Simulation summary

amorphous-phase InGaZnO4, H atom (neighbours Zn at 1.80 Å (which has 4 O), Zn at 1.88 Å (3 O), In at 2.06 Å (4 O); nearest O at 2.61 and 2.76 Å) at an O vacancy holding one H (charge +1; as H on metal; the missing O was bonded to 1 In and 3 Zn; nearest metals Zn at 1.9 Å, Zn at 2.0 Å, In at 2.0 Å, Zn at 2.8 Å and Zn at 3.3 Å) / LAK on r2SCAN geometries (remark: such values missed their lab check, which had only other elements; a learned potential made the glass; includes a lasting rearrangement of the glass) / quadrupole coupling C_Q of ²H -0.036 MHz / field-gradient asymmetry η 0.31